DFT results

[DFT-r2SCAN] PtSe (P42/m, tetragonal), neutral platinum monovacancy (VPt) (site 1 of 3), 32-atom simulation cell, Pt-rich chemical potentials: formation energy E_f = 1.9 eV